Calculations on a (0 0 1) slab of orthorhombic Mg3SSe2 (Immm, no. 71) (11.4-Å-thick slab) with HISS (remark: doubtful: it includes the strain energy of another functional's geometry) yield an E_surf of 0.7 J m⁻².

Calculations on a (1 0 0) slab of tetragonal NbTe4 (niobium tetratelluride) (P4/mcc, no. 124) (6.5-Å-thick slab) with DFT-PBEsol yield an E_surf of 0.2 J m⁻².

With DFT-PBEsol, we obtain for a (11-20) slab of rhombohedral CdHg3Se2Te2 (R3m, no. 160) (6.7-Å-thick slab) an E_surf of 0.2 J m⁻².

With DFT-PBEsol, we obtain for a (1 0 0) slab of tetragonal Pt4ZnAl3 (I4/mmm, no. 139) (10.0-Å-thick slab) an E_surf of 1.6 J m⁻².

Calculations on the (010) surface of CaLaNiCu (Amm2) (7.9 Å film) with SevenNet-l3i5 (machine-learned potential) yield an E_surf of 0.7 J m⁻².

With N12-SX, we obtain for the (100) surface of GaAl4P4As (Imm2) (3.9 Å film) (remark: doubtful: it includes the strain energy of another functional's geometry) an E_surf of 0.7 J m⁻².

Calculations on the (11-20) surface of Fe4Ni3 (R3m) (3.7 Å film) with DFT-PBEsol yield an E_surf of 2.6 J m⁻².

With r2SCAN+rVV10+SOC, we obtain for a (11-20) slab of rhombohedral Ga5PAs3Sb (R3m, no. 160) (8.1-Å-thick slab) (remark: doubtful: it includes the strain energy of another functional's geometry) an E_surf of 0.8 J m⁻².

Calculations on a (0 1 0) slab of orthorhombic Ag2TlAsS4 (I222, no. 23) (10.1-Å-thick slab) with HISS (remark: doubtful: it includes the strain energy of another functional's geometry) yield an E_surf of 0.2 J m⁻².

Calculations on a (1 1 0) slab of tetragonal Zr2NbIn (P4/mmm, no. 123) (12.4-Å-thick slab) with DFT-PBEsol yield an E_surf of 1.8 J m⁻².

Calculations on a (1 0 0) slab of tetragonal Pu2Pd2In (P4/mbm, no. 127) (11.1-Å-thick slab) with DFT-r2SCAN (remark: not the ground state; doubtful: it includes the strain energy of another functional's geometry) yield an E_surf of 1.2 J m⁻².

With DFT-HSE06, we obtain for the (110) surface of Co3Pt5 (P4/mmm) (7.6 Å film) (remark: doubtful: it includes the strain energy of another functional's geometry) an E_surf of 2.0 J m⁻².

Calculations on a (1 1 0) slab of tetragonal Y2ZrSb3 (I4/mmm, no. 139) (12.0-Å-thick slab) with DFT (LDA) (remark: doubtful: it includes the strain energy of another functional's geometry) yield an E_surf of 0.7 J m⁻².

With BLYP, we obtain for a (1 0 0) slab of tetragonal Sr4CaS5 (I4/mmm, no. 139) (4.2-Å-thick slab) (remark: doubtful: it includes the strain energy of another functional's geometry) an E_surf of 0.6 J m⁻².

Calculations on a (11-20) slab of trigonal SrSnTeO6 (P312, no. 149) (10.7-Å-thick slab) with SCAN (remark: doubtful: it includes the strain energy of another functional's geometry) yield an E_surf of 1.4 J m⁻².

Calculations on a (1 1 0) slab of tetragonal Y2IrIn (P4/mmm, no. 123) (12.1-Å-thick slab) with r2SCAN+SOC (remark: doubtful: it includes the strain energy of another functional's geometry) yield an E_surf of 1.1 J m⁻².

Calculations on a (0 0 1) slab of monoclinic Cu2HfS2Se (C2/m, no. 12) (13.3-Å-thick slab) with MACE-MPA-0 (machine-learned potential) yield an E_surf of 0.3 J m⁻².

With DFT-r2SCAN, we obtain for a (1 1 0) slab of tetragonal Hf4VN4 (I4/m, no. 87) (9.8-Å-thick slab) an E_surf of 2.9 J m⁻².

Calculations on a (10-11) slab of rhombohedral Nb3W2Mo2 (R-3m, no. 166) (7.7-Å-thick slab) with PET-OMAD-S (machine-learned potential) yield an E_surf of 3.3 J m⁻².

Calculations on a (1 0 0) slab of tetragonal HfNb2Ga2 (P4/mbm, no. 127) (17.5-Å-thick slab) with vdW-DF-C09 (remark: doubtful: it includes the strain energy of another functional's geometry) yield an E_surf of 2.9 J m⁻².

With DFT-r2SCAN, we obtain for a (1 0 0) slab of tetragonal Y2Sc2Ge2N (I4/mmm, no. 139) (8.5-Å-thick slab) an E_surf of 1.5 J m⁻².

Calculations on a (11-20) slab of hexagonal KScO2 (P6_3/mmc, no. 194) (4.8-Å-thick slab) with DFT (LDA) (remark: doubtful: it includes the strain energy of another functional's geometry) yield an E_surf of 1.4 J m⁻².

Calculations on a (1 0 1) slab of tetragonal Ba2Zn (I4/mcm, no. 140) (8.2-Å-thick slab) with DFT-r2SCAN yield an E_surf of 0.4 J m⁻².

Calculations on the (110) surface of RbNa2Bi (Fm-3m) (16.9 Å film) with DFT-PBEsol yield an E_surf of 0.3 J m⁻².